At the DFT (r2SCAN) level, a (110)-oriented zinc-blende AlP surface (7.8 Å thick film) shows an EA of 4.2 eV.

According to DFT-PBEsol, a sheet of SiGe5P6 has an EA of 4.1 eV.

According to WC, the (100) surface of SnSi2 (tin silicide) (I41/amd) (slab thickness 4.1 Å, H-passivated) has an EA of 3.5 eV.

At the r2SCAN+D3(BJ) level, a sheet of Sn2GeSe6 (C2/m) (2-layer slab) shows an EA of 5.5 eV.

At the DFT-PBEsol level, a (11-20)-oriented ordered Ga0.8Al0.2Sb surface (R3m) (8.7 Å thick film) shows an EA of 4.0 eV.

According to rSCAN, the (001) surface of TiO2 (Pnma) (9.0 Å film) has an EA of 4.0 eV. In experiments on TiO2 (rutile, P42/mnm), the electron affinity is 4 eV (single crystal, derived from Au barrier height, assuming effective mass 9 m0, Au Schottky barrier).

At the revPBE+D3(BJ) level, the (11-20) surface of InGaAlAs3 (indium gallium aluminum arsenide) (P3m1) (6.3 Å thick film) shows an EA of 4.5 eV.

At the HSE06@PBE level, a (001)-oriented cotunnite HfO2 surface (13.0 Å thick film) shows an EA of 3.4 eV. When HfO2 (phase not stated) is measured, the electron affinity is 2.7 eV.

According to hybrid DFT (HSE06), a (11-20)-oriented AlGa2As2Sb surface (P3m1) (8.4 Å thick film) has an EA of 3.8 eV.

At the HSE06+D3(BJ) level, a sheet of Sb2S3 shows an EA of 4.1 eV.

According to DFT-PBEsol, a (110)-oriented vacancy-ordered double perovskite SnCs2Cl6 surface (3.7 Å thick film) has an EA of 3.9 eV.

According to DFT-PBE, a (110) film of LiI (lithium iodide) (≈11 Å thick, I → Br substitution at the outermost I sites) has an EA of 2.0 eV.

At the DFT (r2SCAN) level, the (010) surface of In4O3Te3 (Cm) (4.2 Å film) shows an EA of 4.0 eV.

At the DFT-PBE level, the neutral Te vacancy (site 1 of 6) in a sheet of BiSb3Te6 (20-site supercell) (remark: doubtful) shows an EA of 4.3 eV.

According to DFT-PBEsol, a sheet of ZrHf2SeS5 has an EA of 5.2 eV.

According to DFT (LDA), the (100) surface of SiSn (Pmma) (16.6 Å film, hydrogen-capped) has an EA of 4.0 eV.

At the PBE+D3(BJ) level, a sheet of brucite (MgH2O2) (3-layer slab) shows an EA of 1.1 eV.

At the PBEsol+D3(BJ) level, a sheet of Sn2S3Se (Cm) (2 layers) (remark: doubtful) shows an EA of 5.2 eV.

At the DFT-PBE level, the (100) surface of Pb4SnSe5 (lead tin selenide) (I4/mmm) (4.3 Å thick film) shows an EA of 3.4 eV.

According to DFT-PBE, the (11-20) surface of GaAlO3 (gallium aluminum oxide) (R-3) (9.8 Å thick film) has an EA of 4.7 eV.

At the DFT (r2SCAN) level, a (100)-oriented ordered GaP0.2As0.4Sb0.4 surface (Imm2) (4.2 Å thick film) shows an EA of 3.8 eV.

According to DFT-PBE, a (0001)-oriented beta-Si3N4 surface (7.3 Å thick film) has an EA of 3.9 eV. As measured, Si3N4 (amorphous) has an electron affinity of 2.1 eV.

According to DFT (LDA), a (11-20)-oriented ordered Cd0.5Hg0.5Te surface (P3m1) (4.6 Å thick film) has an EA of 3.8 eV.

At the hybrid DFT (HSE06) level, a sheet of WSe2 (tungsten selenide) shows an EA of 3.5 eV.

At the SCAN level, a sheet of MoSSe (Imm2) (1-layer slab) shows an EA of 4.1 eV.

At the LAK level, the (010) surface of CaMgF4 (calcium magnesium fluoride) (Cmmm) (14.3 Å thick film) shows an EA of 2.5 eV.

According to DFT (LDA), a sheet of ordered In0.5Ga0.5Se (P-3m1) (3-layer slab) (remark: doubtful) has an EA of 4.9 eV.

According to DFT-PBEsol, a (010)-oriented ordered Mg0.25Cd0.25Zn0.5O surface (Cm) (5.0 Å thick film) has an EA of 4.2 eV.

According to vdW-DF2, a sheet of MoW2S3Se3 (Cm) (1-layer slab) (remark: doubtful) has an EA of 4.1 eV.

According to DFT-PBE, the (110) surface of HfSiO4 (F-43m) (5.8 Å film) has an EA of 4.6 eV.

At the PBE+D3(BJ) level, a sheet of 3R-MoS2 (R3m) (3 layers) (remark: doubtful) shows an EA of 4.3 eV. In the lab, MoS2 (P63/mmc) shows an electron affinity of 4 eV.

According to PBE+rVV10L, a sheet of SnBiSbTe4 (R3m) (1 layer) (remark: doubtful) has an EA of 4.3 eV.